Calculated properties

With optB88-vdW//rev-vdW-DF2, we obtain for cyclo[C(CH₂CH₃)(SiCl)CHCHCHCH]* → cyclo[C(CH₂CH₃)(Si)CHCHCHCH]* + Cl* on Ni/Si-terminated NiSi(111) (remark: the same calculation in rev-vdW-DF2 missed its lab check; the surface itself rearranges; the barrier may be too low, as DFT didn't follow the whole path) a forward barrier E_a,fwd, referenced to the adsorbed reactant of 0.58 eV. With scalar-relativistic r²SCAN, we obtain for a single gas-phase pair of neutral Y and La atoms (lowest electronic state found) a HOMO eigenvalue at an interatomic distance of 0.8 Å of -3.36 eV, a HOMO eigenvalue at an interatomic distance of 0.9 Å of -2.66 eV, a HOMO eigenvalue at an interatomic distance of 1 Å of -3.36 eV, a HOMO eigenvalue at an interatomic distance of 1.1 Å of -3.31 eV, a HOMO eigenvalue at an interatomic distance of 1.2 Å of -3.84 eV and a HOMO eigenvalue at an interatomic distance of 1.3 Å of -3.55 eV. With CCSD(T)//ωB97X-D3(BJ), we obtain for the gas-phase reaction e + B₂Cl₄ → BCl₂BCl + Cl⁺ + 2e (parent molecule: diboron tetrachloride) (remark: not checked against measurements) a reaction threshold energy from thermochemistry at 0 K of 17.66 eV. Calculations on the complex formed by hydrogen in an interstitial position and iron in an interstitial position in Si (elemental silicon) (charge 0, spin 3/2, about Cs symmetry, nucleus: Si with 4 Si at 2.34 to 2.35 Å, 4.83 Å from the atom with the most spin) with DD-PBE0 on HSE06 geometries yield a Voronoi spin population of the atom of 0.037 electrons. With B3LYP-D4/C-PCM, we obtain for OH⁻-induced splitting of Si(GeH₃)₂F-GeH₃ (SiGe model cluster) at its Si–Ge bond under aqueous conditions (3 further explicit waters, etchant at 1 mol/L, associative path) (remark: this method missed its lab check; ωB97M-V's barriers for Ge and SiGe are far above those from measured etch rates) a Gibbs energy change at 25 °C on going from the structure at the foot of the ωB97M-V barrier to the one at its top of 40.0 kJ mol⁻¹. Calculations on the gas-phase dissociative electron attachment e⁻ + GaMe2(GeH3) → GaMe(GeH3) + CH3⁻ with ωB97M-V//ωB97X-D3(BJ) (remark: not checked against measurements) yield a reaction threshold energy from thermochemistry at 0 K of 3.09 eV. With PBEsol + Boltzmann transport with a constant mean free path, we obtain for beta-magnesium silver antimonide (r2SCAN structure) (remark: the same calculation in r2SCAN missed its lab check) an ordinary R_H at 295 K (H ∥ a, low-field limit, negative if electron-like) of 6.29 ×10⁻¹⁰ m³/C, a normal Hall coefficient at 295 K in a weak magnetic field parallel to c (negative for n-type conduction) of -1.88 ×10⁻¹⁰ m³/C and an orientationally averaged weak-field ordinary Hall coefficient at 295 K of 3.57 ×10⁻¹⁰ m³/C. Calculations on the reaction O-[C4H12NSi]* + Hf(NO3)4 → O-Hf(NO3)3* + [C4H12NSi]NO3 at a full inhibitor layer of bis(dimethylamino)dimethylsilane (bound by SiMe2(NMe2)2 + H* → SiC4H12N* + C2H7N; 2.1 per nm²), less one molecule per cell, on amorphous SiO2 with 4.1 OH per nm² (1.45 nm² cell, gas at 10 Pa) with transition-state theory on rev-vdW-DF2//r²SCAN+rVV10 (remark: not checked against measurements; one patch of a glass that a learned potential made; the reference layer relaxed to a lower form; the slab has a lower form; with estimated vibrations) yield a log10 k_fwd (k_fwd in s⁻¹, adsorbed reactant) at 250 °C of -7.7.